S adsorbed on clean Au(100), coverage 5.9 nm⁻², 1.34 nm² cell / r2SCAN+rVV10 (remark: a rebuilt layer, which a real surface needn't reach; this method missed its lab check on level shifts) / E_vac − EF 5.62 eV / Δφ vs. the unmodified surface 0.50 eV